Computed values

compound	symmetry	functional	remark	result
Mg₂Ag₃	I4/mmm	DFT-r2SCAN	-	elastic constant (C11) 82.7 GPa; elastic constant (C12) 77.2 GPa; elastic constant (C13) 67.9 GPa; elastic constant (C33) 93.2 GPa; elastic constant (C44) 49.9 GPa; elastic constant (C66) 61.4 GPa
Cu₃SiO₄	I-42m	DFT-r2SCAN	-	plasma frequency 0.96 eV; rms Fermi velocity 0.83 ×10⁵ m/s; resistivity times mean free path 47.1 ×10⁻¹⁶ Ω m²; lowest plasma frequency 0.73 eV; highest plasma frequency 1.06 eV; resistivity times mean free path along best axis 40.2 ×10⁻¹⁶ Ω m²
Cu3TiF8	C222	r²SCAN+U	-	magnetisation 0.070 T; spin polarisation at Fermi level -100 %
Tb₂Co₃Ge₅	Ibam	DFT-r2SCAN	-	plasma frequency 2.66 eV; rms Fermi velocity 3.01 ×10⁵ m/s; resistivity times mean free path 23.0 ×10⁻¹⁶ Ω m²; lowest plasma frequency 2.51 eV; highest plasma frequency 2.79 eV; resistivity times mean free path along best axis 22.2 ×10⁻¹⁶ Ω m²
Pd₂PtBi	P4/mmm	DFT-r2SCAN	-	colour CIELAB (L*) 85; colour CIELAB (a*) -2; colour CIELAB (b*) 2; colour CIELAB (C*) 3
Rb3Ho2TmTe6	C2/m	r²SCAN+rVV10	4f levels left out	theoretical least direct gap 2.25 eV
K₂AgNbS₄	Fddd	r²SCAN+rVV10	-	electron mass (along a) 1.9 m_e; electron mass (along b) 3.0 m_e; electron mass (along c) 3.3 m_e
Hg₂SnBr₆	P-1	r²SCAN+rVV10	-	energy above hull 41 meV/atom; cohesive energy 2.14 eV/atom; density 5.70 g/cm³; formation energy with spin-orbit coupling -0.589 eV/atom